Relaxed structures from a DFT study of Mg on Si's site in SiC (F-43m)

They can include metastable forms and reference structures, such as a clean host or a free molecule. Learned potentials proposed many of the starting structures, and made any amorphous part.

A periodic cell (C108MgSi107, charge -2), relaxed in HSE06:
216
Lattice="0 13.0701 0 -13.0701 0 0 0 0 13.0701" pbc="T T T"
Si 0 0 0
Si -10.9 2.176 0.008
Si -2.171 2.181 0.008
Si 0 4.357 0
Si -6.532 6.543 0.008
Si -2.178 6.535 0
Si -8.714 8.713 0
Si -4.356 8.714 0
Si 0 8.713 0
Si -10.892 10.891 0
Si -6.538 10.884 0.008
C -11.988 1.088 1.096
C -7.625 1.088 1.089
C -3.265 1.087 1.091
C -9.805 3.269 1.091
C -5.445 3.268 1.089
C -1.082 3.269 1.096
C -11.981 5.448 1.089
C -7.626 5.448 1.091
C -3.264 5.45 1.093
C -9.804 7.624 1.089
C -5.445 7.631 1.096
C -1.088 7.625 1.09
C -11.982 9.802 1.09
C -7.625 9.796 1.096
C -3.266 9.803 1.089
C -9.806 11.977 1.093
C -5.444 11.978 1.091
C -1.089 11.979 1.089
Si -10.892 0 2.179
Si -6.535 0.001 2.178
Si -2.178 0 2.178
Si -8.713 2.178 2.178
Si -4.357 2.178 2.178
Si 0 2.178 2.178
Si -10.892 4.357 2.178
Si -6.535 4.356 2.178
Si -2.178 4.357 2.179
Si -8.714 6.535 2.178
Si -4.356 6.535 2.179
Si 0 6.535 2.178
Si -10.892 8.713 2.178
Si -6.535 8.713 2.178
Si -2.179 8.713 2.178
Si -8.714 10.891 2.179
Si -4.356 10.891 2.178
Si 0 10.892 2.178
C -9.805 1.087 3.265
C -5.445 1.088 3.267
C -1.082 1.088 3.261
C -11.988 3.269 3.261
C -7.625 3.268 3.267
C -3.265 3.269 3.265
C -9.806 5.45 3.264
C -5.444 5.448 3.265
C -1.089 5.448 3.267
C -11.982 7.625 3.266
C -7.625 7.631 3.261
C -3.266 7.624 3.267
C -9.804 9.803 3.267
C -5.445 9.796 3.261
C -1.088 9.802 3.266
C -11.981 11.979 3.267
C -7.626 11.978 3.265
C -3.264 11.977 3.264
Si -10.9 2.181 4.349
Si -2.171 2.176 4.349
Si -6.538 6.543 4.349
Si -6.532 10.884 4.349
Si -8.708 0.005 4.363
Si 0 0 4.356
Si -6.535 2.178 4.367
Si -8.716 4.36 4.358
Si -4.362 4.351 4.363
Si 0 4.357 4.356
Si -10.892 6.535 4.356
Si -2.18 6.533 4.359
Si -8.714 8.714 4.356
Si -4.356 8.713 4.356
Si 0 8.713 4.357
Si -10.89 10.894 4.359
Si -2.178 10.891 4.356
Si -4.354 13.067 4.358
C -11.983 1.087 5.443
C -7.625 1.089 5.446
C -3.241 1.09 5.42
C -9.829 3.267 5.42
C -5.445 3.268 5.446
C -1.087 3.269 5.443
C -11.985 5.45 5.442
C -3.267 5.446 5.445
C -7.623 5.472 5.42
C -9.806 7.628 5.442
C -5.444 7.626 5.443
C -1.089 7.624 5.444
C -11.981 9.803 5.444
C -7.626 9.801 5.443
C -3.264 9.799 5.442
C -9.803 11.981 5.445
C -5.447 11.955 5.42
C -1.086 11.977 5.442
Si -10.885 0.005 6.54
Si -6.506 0 6.535
Si -4.356 2.15 6.535
Si -8.714 2.207 6.535
Si 0 2.178 6.536
Si -10.89 4.36 6.532
Si -6.564 4.357 6.535
Si -2.185 4.351 6.54
Si -8.716 6.533 6.532
Si -4.362 6.529 6.54
Si 0 6.535 6.535
Si -10.892 8.714 6.535
Si -6.535 8.713 6.536
Si -2.178 8.713 6.535
Si -8.708 10.898 6.54
Si -4.354 10.894 6.532
Si 0 10.891 6.535
Si -2.18 13.067 6.532
C -5.334 0.978 7.513
C -7.736 3.379 7.513
C -9.802 1.089 7.624
C -1.089 1.088 7.623
C -11.981 3.268 7.623
C -3.268 3.268 7.624
C -5.445 5.446 7.624
C -1.087 5.448 7.622
C -9.829 5.472 7.625
C -11.988 7.631 7.623
C -7.625 7.624 7.623
C -3.265 7.626 7.622
C -9.805 9.801 7.622
C -5.445 9.802 7.623
C -1.082 9.796 7.623
C -11.983 11.978 7.622
C -7.625 11.981 7.624
C -3.241 11.955 7.625
Si -8.714 0 8.742
Si -4.356 0 8.685
Si 0 0.001 8.713
Si -10.881 2.178 8.713
Mg -6.535 2.178 8.713
Si -2.189 2.178 8.713
Si -8.714 4.357 8.685
Si -4.356 4.357 8.742
Si 0 4.356 8.713
Si -10.9 6.543 8.711
Si -6.535 6.525 8.713
Si -2.171 6.543 8.716
Si -8.713 8.713 8.713
Si -4.357 8.713 8.713
Si 0 8.713 8.713
Si -10.9 10.884 8.716
Si -6.535 10.902 8.713
Si -2.171 10.884 8.711
C -11.981 1.088 9.803
C -3.268 1.089 9.803
C -9.802 3.268 9.803
C -1.089 3.268 9.803
C -11.983 5.448 9.804
C -7.625 5.446 9.803
C -3.241 5.472 9.802
C -9.805 7.626 9.804
C -5.445 7.624 9.803
C -1.082 7.631 9.804
C -11.988 9.796 9.804
C -7.625 9.802 9.803
C -3.265 9.801 9.804
C -9.829 11.955 9.802
C -5.445 11.981 9.803
C -1.087 11.978 9.804
C -7.736 0.978 9.914
C -5.334 3.379 9.914
Si -6.564 0 10.892
Si -2.185 0.005 10.886
Si -8.714 2.149 10.892
Si -4.356 2.207 10.892
Si 0 2.178 10.891
Si -10.885 4.351 10.886
Si -6.506 4.357 10.892
Si -2.18 4.36 10.895
Si -8.708 6.529 10.886
Si -4.354 6.533 10.895
Si 0 6.535 10.892
Si -10.892 8.713 10.892
Si -6.535 8.713 10.891
Si -2.178 8.714 10.892
Si -8.716 10.893 10.895
Si -4.362 10.898 10.886
Si 0 10.891 10.892
Si -10.89 13.067 10.895
C -9.829 1.09 12.007
C -5.445 1.089 11.981
C -1.087 1.087 11.983
C -11.983 3.269 11.983
C -7.625 3.268 11.981
C -3.241 3.267 12.007
C -9.803 5.446 11.981
C -1.086 5.45 11.985
C -5.447 5.472 12.007
C -11.981 7.624 11.983
C -7.626 7.626 11.983
C -3.264 7.628 11.985
C -9.806 9.799 11.985
C -5.444 9.801 11.983
C -1.089 9.803 11.983
C -11.985 11.977 11.985
C -7.623 11.955 12.007
C -3.267 11.981 11.981
Si -4.362 0.005 13.064
Si -6.535 2.178 13.06
Si -8.708 4.351 13.064
Si -4.354 4.36 13.068
Si -10.89 6.533 13.068
Si -2.18 10.894 13.068
Si -8.716 13.067 13.068

A periodic cell (C108MgSi107, charge -1, net moment 1 μB), relaxed in HSE06:
216
Lattice="0 13.0701 0 -13.0701 0 0 0 0 13.0701" pbc="T T T"
Si 0.001 -0.001 0.003
Si -10.898 2.176 0.006
Si -2.168 2.181 0.011
Si -13.068 4.357 0
Si -4.352 4.36 0.001
Si -6.532 6.541 0.006
Si -2.176 6.536 0.001
Si -8.714 8.711 0
Si -4.355 8.713 0.003
Si 0.001 8.712 0.001
Si -10.893 10.89 0.001
Si -6.538 10.882 0.011
Si -2.179 10.892 0.002
Si -8.717 13.065 0.001
C -11.987 1.088 1.096
C -7.625 1.088 1.089
C -3.265 1.088 1.092
C -9.803 3.269 1.089
C -5.445 3.268 1.089
C -1.082 3.269 1.096
C -11.98 5.448 1.089
C -7.625 5.447 1.089
C -3.264 5.45 1.093
C -9.804 7.623 1.089
C -5.445 7.631 1.096
C -1.088 7.626 1.091
C -11.983 9.801 1.091
C -7.626 9.795 1.096
C -3.266 9.803 1.091
C -9.807 11.977 1.093
C -5.445 11.978 1.092
C -1.09 11.98 1.091
Si -10.894 -0.001 2.178
Si -6.537 0 2.176
Si -2.179 0 2.178
Si -8.714 2.178 2.177
Si -4.357 2.18 2.176
Si 0 2.18 2.178
Si -10.892 4.357 2.176
Si -6.535 4.357 2.177
Si -2.176 4.36 2.177
Si -8.714 6.535 2.176
Si -4.356 6.537 2.178
Si 0.001 6.536 2.177
Si -10.892 8.712 2.177
Si -6.537 8.713 2.178
Si -2.178 8.714 2.179
Si -8.716 10.889 2.177
Si -4.357 10.892 2.178
Si -0.001 10.891 2.179
C -9.807 1.088 3.264
C -5.446 1.09 3.267
C -1.087 1.088 3.265
C -11.988 3.269 3.26
C -7.626 3.269 3.267
C -3.266 3.271 3.265
C -9.806 5.45 3.263
C -1.089 5.449 3.267
C -5.445 5.451 3.264
C -11.983 7.626 3.267
C -7.626 7.631 3.26
C -3.266 7.626 3.268
C -9.806 9.802 3.267
C -5.445 9.8 3.265
C -1.09 9.803 3.268
C -11.983 11.98 3.268
C -7.628 11.979 3.265
C -3.266 11.979 3.267
Si -10.902 2.181 4.347
Si -2.169 2.185 4.347
Si -6.538 6.546 4.347
Si -6.541 10.882 4.347
Si -8.719 0.002 4.354
Si -4.357 0 4.352
Si 0 0 4.357
Si -6.537 2.18 4.359
Si -8.718 4.361 4.356
Si -4.358 4.362 4.354
Si 0.001 4.36 4.354
Si -10.893 6.536 4.355
Si -2.179 6.537 4.357
Si -8.716 8.712 4.354
Si -4.357 8.713 4.357
Si -0.001 8.714 4.356
Si -10.893 10.892 4.357
Si -2.179 10.892 4.357
C -11.984 1.088 5.443
C -7.633 1.09 5.44
C -3.25 1.087 5.428
C -9.831 3.268 5.418
C -5.447 3.276 5.44
C -1.087 3.271 5.444
C -3.266 5.449 5.445
C -11.985 5.45 5.442
C -7.624 5.474 5.418
C -9.807 7.628 5.442
C -5.445 7.627 5.443
C -1.09 7.626 5.445
C -11.983 9.803 5.445
C -7.628 9.8 5.444
C -3.266 9.802 5.444
C -9.806 11.98 5.445
C -5.444 11.963 5.428
C -1.089 11.979 5.444
Si -10.889 0.004 6.539
Si -2.173 0 6.535
Si -13.068 2.18 6.535
Si -8.726 2.206 6.527
Si -4.331 2.205 6.509
Si -10.892 4.36 6.53
Si -6.562 4.369 6.527
Si -2.176 4.362 6.537
Si -8.717 6.536 6.53
Si -4.361 6.532 6.539
Si 0.001 6.537 6.534
Si -10.894 8.713 6.534
Si -6.537 8.711 6.535
Si -2.179 8.713 6.535
Si -8.719 10.889 6.537
Si -4.357 10.887 6.535
Si 0 10.892 6.535
Si -6.562 13.044 6.509
C -5.288 0.932 7.467
C -7.725 3.368 7.5
C -9.803 1.087 7.623
C -1.089 1.09 7.625
C -11.981 3.268 7.623
C -3.262 3.276 7.626
C -5.444 5.446 7.623
C -9.824 5.467 7.622
C -1.085 5.451 7.624
C -11.987 7.631 7.623
C -7.625 7.624 7.623
C -3.265 7.627 7.623
C -9.807 9.799 7.624
C -5.446 9.802 7.625
C -1.087 9.8 7.623
C -11.984 11.978 7.623
C -7.633 11.975 7.626
C -3.25 11.963 7.622
Si -13.068 0 8.715
Si -10.884 2.178 8.713
Mg -6.559 2.203 8.738
Si -2.18 2.18 8.715
Si -13.068 4.357 8.714
Si -8.712 4.355 8.684
Si -4.349 4.369 8.741
Si -10.898 6.541 8.711
Si -6.534 6.527 8.713
Si -2.168 6.546 8.717
Si -8.714 8.712 8.714
Si -4.357 8.711 8.715
Si 0 8.713 8.715
Si -10.902 10.882 8.717
Si -6.537 10.894 8.715
Si -2.169 10.882 8.72
Si -4.331 13.044 8.74
Si -8.726 13.062 8.741
C -11.981 1.088 9.804
C -3.262 1.09 9.811
C -9.798 3.264 9.799
C -1.089 3.269 9.804
C -11.981 5.447 9.804
C -7.621 5.441 9.799
C -3.24 5.474 9.803
C -9.803 7.624 9.804
C -5.445 7.624 9.804
C -1.082 7.631 9.804
C -11.988 9.795 9.804
C -7.626 9.802 9.804
C -3.266 9.8 9.806
C -9.831 11.953 9.803
C -5.447 11.975 9.811
C -1.087 11.979 9.806
C -7.725 0.965 9.903
C -5.322 3.368 9.903
Si -2.176 0.002 10.897
Si -8.712 2.149 10.891
Si -13.068 2.178 10.892
Si -4.349 2.206 10.904
Si -10.884 4.351 10.886
Si -6.506 4.355 10.891
Si -2.178 4.361 10.897
Si -13.068 6.535 10.893
Si -8.707 6.527 10.886
Si -4.352 6.536 10.895
Si -10.892 8.711 10.893
Si -6.535 8.712 10.892
Si -2.176 8.712 10.895
Si -8.718 10.891 10.896
Si -4.358 10.889 10.897
Si 0.001 10.889 10.895
Si -10.892 13.065 10.895
Si -6.562 13.062 10.904
C -9.824 1.087 12.002
C -5.444 1.087 11.982
C -1.085 1.088 11.986
C -11.981 3.269 11.982
C -7.621 3.264 11.976
C -3.239 3.268 12.009
C -9.801 5.444 11.98
C -1.084 5.45 11.985
C -5.444 5.467 12.002
C -11.98 7.623 11.983
C -7.625 7.624 11.982
C -3.264 7.628 11.986
C -9.806 9.798 11.985
C -5.445 9.799 11.986
C -1.089 9.802 11.984
C -11.985 11.977 11.986
C -7.624 11.953 12.009
C -3.266 11.98 11.984
Si -4.361 0.004 13.068
Si -6.534 2.178 13.062
Si -8.707 4.351 13.062
Si -10.889 6.532 13.068

A periodic cell (C108MgSi107, net moment 2 μB), relaxed in HSE06:
216
Lattice="0 13.0701 0 -13.0701 0 0 0 0 13.0701" pbc="T T T"
Si -4.356 8.714 -0.001
Si -0.002 8.714 -0.001
Si -2.179 10.891 0
Si -4.356 13.068 -0.001
C -11.983 1.087 1.084
C -7.599 1.088 1.064
C -3.268 1.087 1.089
C -9.796 3.274 1.08
C -5.441 3.27 1.085
C -1.105 3.272 1.072
C -7.62 5.45 1.085
C -3.268 5.449 1.086
C -11.982 5.471 1.064
C -9.8 7.629 1.085
C -5.444 7.626 1.087
C -1.091 7.626 1.087
C -11.983 9.802 1.089
C -7.621 9.802 1.086
C -3.268 9.802 1.089
C -9.798 11.965 1.072
C -5.444 11.979 1.087
C -1.09 11.98 1.089
Si -8.682 2.19 2.147
Si -10.88 4.388 2.147
Si -6.529 -0.001 2.175
Si -4.355 2.179 2.177
Si -0.021 2.166 2.16
Si -6.526 4.363 2.172
Si -2.183 4.358 2.176
Si -8.707 6.544 2.172
Si -4.354 6.538 2.176
Si -0.001 6.541 2.175
Si -10.891 8.715 2.177
Si -6.532 8.716 2.176
Si -2.179 8.714 2.178
Si -8.712 10.887 2.176
Si -4.356 10.891 2.178
Si -0.002 10.892 2.182
Si -10.904 13.049 2.16
Si -2.178 13.068 2.182
C -9.66 0.97 3.124
C -12.1 3.411 3.124
C -5.445 1.089 3.267
C -1.089 1.085 3.271
C -7.615 3.274 3.261
C -3.267 3.268 3.267
C -5.441 5.45 3.265
C -9.796 5.455 3.261
C -1.105 5.462 3.263
C -11.981 7.625 3.267
C -7.62 7.629 3.265
C -3.27 7.628 3.266
C -9.803 9.803 3.267
C -5.442 9.8 3.266
C -1.092 9.8 3.267
C -11.986 11.981 3.271
C -7.608 11.966 3.263
C -3.27 11.978 3.267
Si -8.682 4.388 4.344
Si -4.355 -0.001 4.358
Mg -10.913 2.157 4.378
Si -6.532 2.179 4.356
Si -2.176 2.177 4.358
Si -4.355 4.358 4.356
Si -0.021 4.375 4.369
Si -10.891 6.538 4.356
Si -6.521 6.549 4.353
Si -2.187 6.544 4.36
Si -8.712 8.715 4.356
Si -4.357 8.713 4.358
Si -0.001 8.715 4.358
Si -10.893 10.895 4.358
Si -6.526 10.883 4.36
Si -2.189 10.881 4.361
Si -8.695 13.049 4.368
Si -0.012 13.058 4.391
C -7.619 1.087 5.448
C -3.267 1.088 5.447
C -5.445 3.268 5.446
C -3.268 5.446 5.448
C -11.983 5.451 5.448
C -7.6 5.471 5.447
C -9.802 7.625 5.446
C -5.441 7.629 5.447
C -1.091 7.626 5.448
C -11.982 9.803 5.447
C -7.624 9.802 5.448
C -3.275 9.795 5.448
C -5.444 11.979 5.448
C -1.117 11.953 5.449
C -1.089 3.264 5.451
C -9.806 11.981 5.451
C -12.088 0.982 5.553
C -9.659 3.411 5.566
Si -0.012 2.144 6.547
Si -4.355 2.177 6.536
Si -6.529 4.36 6.536
Si -2.178 4.353 6.537
Si -8.71 6.541 6.536
Si -4.356 6.536 6.537
Si -0.004 6.539 6.539
Si -10.893 8.715 6.536
Si -6.534 8.714 6.537
Si -2.182 8.713 6.538
Si -8.717 10.892 6.537
Si -4.357 10.888 6.538
Si -0.007 10.889 6.542
Si -10.926 13.058 6.547
Si -6.531 13.066 6.539
Si -2.182 13.063 6.542
Si -8.695 2.166 6.556
Si -10.904 4.376 6.556
C -9.806 1.084 7.624
C -5.444 1.087 7.626
C -11.986 3.264 7.624
C -7.608 3.272 7.64
C -3.27 3.268 7.627
C -5.444 5.448 7.626
C -1.09 5.446 7.625
C -9.798 5.462 7.64
C -11.983 7.626 7.626
C -7.622 7.626 7.626
C -3.269 7.623 7.626
C -9.803 9.8 7.627
C -5.447 9.801 7.626
C -1.094 9.797 7.629
C -7.624 11.98 7.625
C -3.273 11.976 7.629
C -1.117 1.086 7.652
C -11.984 11.953 7.652
Si -10.893 2.177 8.711
Si -6.526 2.175 8.722
Si -2.189 2.174 8.724
Si -8.712 4.358 8.718
Si -4.356 4.357 8.714
Si -0.003 4.353 8.713
Si -10.896 6.544 8.722
Si -6.534 6.536 8.713
Si -2.179 6.535 8.714
Si -8.713 8.714 8.714
Si -4.357 8.713 8.714
Si -0.003 8.713 8.717
Si -10.896 10.881 8.724
Si -6.535 10.891 8.714
Si -2.181 10.889 8.716
Si -8.717 13.068 8.713
Si -4.357 13.067 8.717
Si -0.007 13.063 8.717
C -11.982 1.088 9.802
C -7.624 1.087 9.803
C -3.275 1.087 9.81
C -9.802 3.268 9.802
C -5.442 3.269 9.805
C -1.092 3.268 9.805
C -11.983 5.446 9.803
C -7.621 5.449 9.803
C -3.268 5.446 9.803
C -9.801 7.628 9.805
C -5.446 7.624 9.803
C -1.091 7.623 9.804
C -11.983 9.795 9.81
C -7.624 9.802 9.803
C -3.27 9.8 9.805
C -9.803 11.978 9.805
C -5.447 11.979 9.804
C -1.094 11.976 9.808
Si -10.893 -0.001 10.89
Si -8.712 2.179 10.89
Si -4.357 2.177 10.892
Si -0.001 2.177 10.89
Si -10.891 4.358 10.89
Si -6.532 4.359 10.889
Si -2.179 4.357 10.891
Si -8.711 6.538 10.889
Si -4.356 6.536 10.891
Si -0.002 6.536 10.891
Si -10.893 8.713 10.892
Si -6.534 8.714 10.891
Si -2.18 8.713 10.892
Si -8.713 10.891 10.891
Si -4.357 10.891 10.892
Si -0.003 10.888 10.892
Si -6.534 13.068 10.891
Si -2.182 13.067 10.892
C -9.802 1.089 11.98
C -5.441 1.088 11.976
C -1.091 1.087 11.979
C -11.981 3.268 11.98
C -7.62 3.27 11.976
C -3.27 3.269 11.977
C -9.8 5.45 11.976
C -5.444 5.448 11.979
C -1.091 5.448 11.979
C -11.982 7.629 11.976
C -7.622 7.626 11.979
C -3.268 7.624 11.981
C -9.801 9.8 11.977
C -5.446 9.802 11.981
C -1.091 9.801 11.982
C -11.983 11.979 11.979
C -7.622 11.979 11.979
C -3.269 11.979 11.982
Si -8.71 -0.001 13.064
Si -10.891 2.179 13.067
Si -6.521 2.182 13.056
Si -2.187 2.175 13.061
Si -8.707 4.363 13.061
Si -4.354 4.359 13.067
Si -0.001 4.36 13.064
Si -10.888 6.549 13.056
Si -6.532 6.538 13.067
Si -2.178 6.536 13.069
Si -8.711 8.716 13.067
Si -10.895 10.883 13.061
Si -6.534 10.892 13.069
Si -0.004 13.066 13.066

A periodic cell (C108MgSi107, charge +1, net moment 3 μB), relaxed in HSE06:
216
Lattice="0 13.0701 0 -13.0701 0 0 0 0 13.0701" pbc="T T T"
C -11.979 1.086 1.087
C -7.627 1.087 1.087
C -3.262 1.07 1.07
C -9.805 3.266 1.087
C -5.449 3.264 1.084
C -1.07 3.262 1.07
C -11.978 5.447 1.087
C -3.264 5.449 1.084
C -7.643 5.452 1.07
C -9.805 7.627 1.087
C -5.452 7.643 1.07
C -1.087 7.626 1.087
C -11.98 9.803 1.088
C -7.627 9.805 1.087
C -3.266 9.805 1.087
C -9.803 11.98 1.088
C -5.447 11.978 1.087
C -1.086 11.979 1.087
Si -4.372 2.147 2.148
Si -6.566 4.342 2.148
Si -2.148 4.371 2.148
Si -4.342 6.566 2.148
Si -13.062 2.175 2.175
Si -8.721 2.172 2.172
Si -10.892 4.357 2.176
Si -13.062 6.541 2.172
Si -8.722 6.538 2.175
Si -10.892 8.716 2.176
Si -6.539 8.721 2.175
Si -2.172 8.721 2.172
Si -13.067 10.892 2.176
Si -8.716 10.892 2.176
Si -4.357 10.892 2.176
Si -10.892 13.067 2.176
Si -6.541 13.062 2.172
Si -2.175 13.062 2.175
C -3.129 3.129 3.129
C -5.584 5.584 3.129
C -9.805 1.087 3.266
C -5.449 1.083 3.264
C -1.07 1.07 3.262
C -11.981 3.267 3.267
C -7.63 3.264 3.264
C -9.803 5.446 3.267
C -1.084 5.449 3.265
C -11.978 7.627 3.266
C -7.643 7.643 3.262
C -3.264 7.63 3.265
C -9.807 9.806 3.266
C -5.446 9.803 3.267
C -1.087 9.805 3.266
C -11.977 11.977 3.266
C -7.627 11.978 3.266
C -3.267 11.981 3.267
Si -6.566 2.147 4.342
Si -2.148 6.566 4.342
Si -2.148 2.147 4.372
Si -10.892 2.176 4.357
Si -13.065 4.357 4.357
Si -8.719 4.357 4.357
Mg -4.357 4.356 4.357
Si -10.892 6.537 4.357
Si -6.566 6.566 4.372
Si -13.058 8.725 4.353
Si -8.725 8.725 4.361
Si -4.357 8.719 4.357
Si -10.892 10.892 4.357
Si -6.537 10.892 4.357
Si -2.176 10.892 4.357
Si -13.058 13.058 4.361
Si -8.725 13.058 4.353
Si -4.357 13.065 4.357
C -11.978 1.087 5.447
C -3.264 1.083 5.449
C -9.803 3.267 5.446
C -1.084 3.264 5.449
C -11.981 5.446 5.446
C -7.63 5.449 5.449
C -9.805 7.627 5.447
C -5.449 7.63 5.449
C -11.977 9.806 5.448
C -7.627 9.805 5.447
C -3.267 9.803 5.446
C -9.807 11.977 5.448
C -5.446 11.981 5.446
C -1.087 11.978 5.447
C -7.643 1.07 5.452
C -1.07 7.643 5.452
C -5.584 3.129 5.584
C -3.129 5.584 5.584
Si -13.062 2.172 6.541
Si -8.722 2.175 6.539
Si -10.892 4.357 6.537
Si -13.062 6.538 6.539
Si -8.722 6.541 6.541
Si -10.892 8.716 6.538
Si -6.541 8.721 6.541
Si -2.175 8.721 6.539
Si -13.067 10.891 6.538
Si -8.716 10.892 6.538
Si -4.357 10.892 6.537
Si -10.892 13.067 6.538
Si -6.539 13.062 6.539
Si -2.172 13.062 6.541
Si -4.342 2.147 6.566
Si -2.148 4.342 6.566
Si -6.566 4.372 6.566
Si -4.372 6.566 6.566
C -9.805 1.086 7.627
C -5.452 1.07 7.643
C -1.087 1.087 7.627
C -11.978 3.266 7.627
C -7.643 3.262 7.643
C -3.264 3.264 7.63
C -9.805 5.447 7.627
C -5.449 5.449 7.63
C -1.07 5.452 7.643
C -11.979 7.627 7.627
C -7.627 7.626 7.627
C -3.262 7.643 7.643
C -9.803 9.803 7.626
C -5.447 9.805 7.627
C -1.086 9.805 7.627
C -11.98 11.98 7.626
C -7.627 11.979 7.627
C -3.266 11.978 7.627
Si -10.892 2.175 8.716
Si -6.539 2.175 8.722
Si -2.172 2.172 8.722
Si -13.058 4.352 8.725
Si -8.725 4.361 8.725
Si -4.357 4.357 8.719
Si -10.892 6.538 8.716
Si -6.541 6.541 8.722
Si -2.175 6.538 8.722
Si -13.068 8.715 8.715
Si -8.716 8.716 8.716
Si -4.361 8.725 8.725
Si -10.892 10.892 8.715
Si -6.538 10.892 8.717
Si -2.176 10.892 8.716
Si -13.067 13.067 8.716
Si -8.715 13.068 8.715
Si -4.353 13.058 8.725
C -11.98 1.087 9.803
C -7.627 1.086 9.805
C -3.266 1.087 9.805
C -9.807 3.266 9.807
C -5.446 3.267 9.803
C -1.087 3.266 9.806
C -11.977 5.448 9.807
C -7.627 5.447 9.805
C -3.267 5.446 9.803
C -9.803 7.626 9.803
C -5.447 7.627 9.806
C -1.086 7.627 9.805
C -11.98 9.803 9.803
C -7.626 9.803 9.803
C -3.266 9.806 9.807
C -9.803 11.98 9.803
C -5.448 11.977 9.807
C -1.088 11.98 9.803
Si -13.067 2.175 10.892
Si -8.716 2.175 10.892
Si -4.357 2.176 10.892
Si -10.892 4.357 10.892
Si -6.537 4.357 10.892
Si -2.176 4.357 10.892
Si -13.067 6.538 10.892
Si -8.716 6.538 10.892
Si -4.357 6.537 10.892
Si -10.892 8.715 10.892
Si -6.538 8.716 10.892
Si -2.176 8.716 10.892
Si -13.069 10.892 10.892
Si -8.715 10.892 10.892
Si -4.357 10.892 10.892
Si -10.892 13.068 10.892
Si -6.538 13.067 10.892
Si -2.176 13.067 10.892
C -9.803 1.087 11.98
C -5.447 1.087 11.978
C -1.086 1.086 11.979
C -11.977 3.266 11.977
C -7.627 3.266 11.978
C -3.267 3.267 11.981
C -9.807 5.448 11.977
C -5.446 5.446 11.981
C -1.087 5.447 11.978
C -11.98 7.626 11.98
C -7.627 7.627 11.979
C -3.266 7.627 11.978
C -9.803 9.803 11.98
C -5.448 9.806 11.977
C -1.088 9.803 11.98
C -11.98 11.98 11.98
C -7.626 11.98 11.98
C -3.266 11.977 11.977
Si -10.892 2.175 13.067
Si -6.541 2.172 13.062
Si -2.175 2.175 13.062
Si -13.058 4.361 13.059
Si -8.725 4.352 13.058
Si -4.357 4.357 13.065
Si -10.892 6.538 13.067
Si -6.539 6.538 13.062
Si -2.172 6.541 13.062
Si -13.067 8.716 13.068
Si -8.715 8.715 13.068
Si -4.353 8.725 13.059
Si -10.892 10.892 13.069
Si -6.538 10.891 13.067
Si -2.176 10.892 13.067
Si -13.068 13.068 13.068
Si -8.716 13.067 13.067
Si -4.361 13.058 13.058
